Calculated properties

1. VPS4 in C2/m: HSE06 theoretical layer band gap 2.00 eV
2. YbBiBr6 in R3: r2SCAN+rVV10 theoretical layer band gap 0.24 eV, theoretical layer least direct gap 0.24 eV, theoretical layer band gap with spin-orbit coupling 0.19 eV
3. PtTeBr2 in P-1, No. 2: r2SCAN+rVV10 theoretical layer band gap 1.36 eV, theoretical layer least direct gap 1.46 eV, theoretical layer band gap with spin-orbit coupling 1.28 eV
4. In2SiSeS2 in P-1: HSE06 theoretical layer band gap 2.71 eV
5. GeS2 in P4_2/nmc, No. 137: HSE06 theoretical layer band gap 2.65 eV
6. UHSe2 in R3m, No. 160: HSE06 theoretical layer band gap 1.88 eV
7. CoPt3Te8 in C2/m: r2SCAN+rVV10 theoretical layer band gap 0.00 eV
8. Sr3Sb2Te2S4 in R-3m, No. 166: HSE06 theoretical layer band gap 1.70 eV
9. Ba(NH3)2S2 in P-1, No. 2: HSE06 theoretical layer band gap 2.35 eV
10. NaCu2HfCl8 in P-1: HSE06 theoretical layer band gap 0.99 eV
11. Mn3PSe8 in R-3m, No. 166: HSE06 theoretical layer band gap 0.00 eV
12. LiCrP2Se6 in C2, No. 5: HSE06 theoretical layer band gap 2.38 eV